Calculated properties

NaCl-type MgSe, under 6 GPa pressure by PET-OMAD-S (machine-learned potential) → κl,avg (300 K) 17.96 W/m·K, average lattice thermal conductivity of the isotopically pure crystal at 300 K 18.99 W/m·K
SnSi₂ (I4̄m2), under 2 GPa pressure by PET-OMAD-S (machine-learned potential) → κl,avg (300 K) 25.72 W/m·K, in-plane (⊥ c) lattice thermal conductivity at 300 K 29.51 W/m·K, average lattice thermal conductivity of the isotopically pure crystal at 300 K 27.91 W/m·K
NaLi₃TiS₄ (P4̄3m) by r²SCAN → κl,avg (300 K) 3.419 W/m·K, average lattice thermal conductivity of the isotopically pure crystal at 300 K 3.431 W/m·K
MgZnC2N4 (R-3m), 1 + 1 superlattice by r²SCAN → κl,avg (300 K) 7.131 W/m·K, in-plane (⊥ c) lattice thermal conductivity at 300 K 7.280 W/m·K, c-axis lattice thermal conductivity at 300 K 6.835 W/m·K, average lattice thermal conductivity of the isotopically pure crystal at 300 K 7.196 W/m·K
LiGeNO (R3m) by r²SCAN → κl,avg (300 K) 72.45 W/m·K, in-plane (⊥ c) lattice thermal conductivity at 300 K 98.46 W/m·K, c-axis lattice thermal conductivity at 300 K 20.44 W/m·K, average lattice thermal conductivity of the isotopically pure crystal at 300 K 81.83 W/m·K
B₆AsN₅ (P31m) by PET-OMAD-S (machine-learned potential) → κl,avg (300 K) 88.73 W/m·K, in-plane (⊥ c) lattice thermal conductivity at 300 K 85.15 W/m·K, c-axis lattice thermal conductivity at 300 K 95.89 W/m·K, average lattice thermal conductivity of the isotopically pure crystal at 300 K 97.11 W/m·K
zincblende BeSe (F4̄3m), (001)-plane biaxial strain: -1.5% by PET-OMat-S (machine-learned potential) → κl,avg (300 K) 115.2 W/m·K, in-plane (⊥ c) lattice thermal conductivity at 300 K 113.9 W/m·K, c-axis lattice thermal conductivity at 300 K 117.8 W/m·K, average lattice thermal conductivity of the isotopically pure crystal at 300 K 287.8 W/m·K
BeCN₂ (I4̄m2) by r²SCAN (remark: doubtful) → κl,avg (300 K) 59.09 W/m·K, in-plane (⊥ c) lattice thermal conductivity at 300 K 64.87 W/m·K, c-axis lattice thermal conductivity at 300 K 47.54 W/m·K, average lattice thermal conductivity of the isotopically pure crystal at 300 K 59.24 W/m·K
Ca₇MgSi₄ (P4̄3m) by PET-OMAD-S (machine-learned potential) → κl,avg (300 K) 2.910 W/m·K, average lattice thermal conductivity of the isotopically pure crystal at 300 K 2.938 W/m·K
MgZn₂O₃ (I4/mmm), (001)-plane biaxial strain: +1.6% by PET-MAD-S 1.6 (machine-learned potential) → κl,avg (300 K) 10.26 W/m·K, in-plane (⊥ c) lattice thermal conductivity at 300 K 10.82 W/m·K, average lattice thermal conductivity of the isotopically pure crystal at 300 K 10.38 W/m·K
cubic Hf₃N₄ by PET-OMat-S (machine-learned potential) → κl,avg (300 K) 7.633 W/m·K, average lattice thermal conductivity of the isotopically pure crystal at 300 K 7.668 W/m·K
BeZn3Te4 (P3m1) by PET-OMAD-S+D3(BJ) (machine-learned potential) → κl,avg (300 K) 13.60 W/m·K, in-plane (⊥ c) lattice thermal conductivity at 300 K 14.79 W/m·K, c-axis lattice thermal conductivity at 300 K 11.20 W/m·K, average lattice thermal conductivity of the isotopically pure crystal at 300 K 14.33 W/m·K
CdZn₃S₄ (P3m1) by PET-MAD-S 1.6 (machine-learned potential) → κl,avg (300 K) 9.584 W/m·K, in-plane (⊥ c) lattice thermal conductivity at 300 K 10.74 W/m·K, c-axis lattice thermal conductivity at 300 K 7.272 W/m·K, average lattice thermal conductivity of the isotopically pure crystal at 300 K 10.10 W/m·K
Cd₃Se₂Te (Imm2) by PET-MAD-S 1.6 (machine-learned potential) → κl,avg (300 K) 4.833 W/m·K, average lattice thermal conductivity of the isotopically pure crystal at 300 K 4.896 W/m·K
ScAl₂N₃ (I4̄m2), -1.5% [100] uniaxial strain by PET-OMat-S (machine-learned potential) → κl,avg (300 K) 94.10 W/m·K, in-plane (⊥ c) lattice thermal conductivity at 300 K 115.4 W/m·K, average lattice thermal conductivity of the isotopically pure crystal at 300 K 94.17 W/m·K
InAl₂PAs₂ (Imm2) by PET-MAD-S 1.6+D3(BJ) (machine-learned potential) → κl,avg (300 K) 25.84 W/m·K, average lattice thermal conductivity of the isotopically pure crystal at 300 K 25.89 W/m·K
In₃GaAs₄ (Amm2) by PET-MAD-S 1.6+D3(BJ) (machine-learned potential) → κl,avg (300 K) 15.15 W/m·K, average lattice thermal conductivity of the isotopically pure crystal at 300 K 15.19 W/m·K [experiment: Ga0.25In0.75As (alloy, F-43m): thermal conductivity 0.08 W/(cm K) (polycrystal, 300 K)]
ScInN2 (I41/amd), at 10 GPa by PET-MAD-S 1.6 (machine-learned potential) → κl,avg (300 K) 22.18 W/m·K, in-plane (⊥ c) lattice thermal conductivity at 300 K 22.75 W/m·K, c-axis lattice thermal conductivity at 300 K 21.05 W/m·K, average lattice thermal conductivity of the isotopically pure crystal at 300 K 22.21 W/m·K
KLi₂P (Pmmn) by PET-OMAD-S+D3(BJ) (machine-learned potential) (remark: doubtful) → κl,avg (300 K) 2.387 W/m·K, average lattice thermal conductivity of the isotopically pure crystal at 300 K 2.419 W/m·K
GaAl₂P₂As (Imm2) by PET-OMAD-S+D3(BJ) (machine-learned potential) → κl,avg (300 K) 29.30 W/m·K, average lattice thermal conductivity of the isotopically pure crystal at 300 K 29.70 W/m·K
In₂SbBi (P4̄m2) by r²SCAN (remark: doubtful: two programs disagree under PBEsol) → κl,avg (300 K) 6.537 W/m·K, c-axis lattice thermal conductivity at 300 K 6.185 W/m·K, average lattice thermal conductivity of the isotopically pure crystal at 300 K 6.547 W/m·K
AlBN₂ (P4̄m2) by PET-MAD-S 1.6 (machine-learned potential) → κl,avg (300 K) 139.2 W/m·K, in-plane (⊥ c) lattice thermal conductivity at 300 K 159.6 W/m·K, c-axis lattice thermal conductivity at 300 K 98.54 W/m·K, average lattice thermal conductivity of the isotopically pure crystal at 300 K 143.4 W/m·K
MgBr2 (R-3m) by PET-MAD-S 1.6+D3(BJ) (machine-learned potential) → κl,avg (300 K) 4.684 W/m·K, in-plane (⊥ c) lattice thermal conductivity at 300 K 6.568 W/m·K, c-axis lattice thermal conductivity at 300 K 0.917 W/m·K, average lattice thermal conductivity of the isotopically pure crystal at 300 K 4.730 W/m·K
Ga₃AsSb₂ (Pmm2) by PET-OMat-S+D3(BJ) (machine-learned potential) → κl,avg (300 K) 13.60 W/m·K, average lattice thermal conductivity of the isotopically pure crystal at 300 K 13.79 W/m·K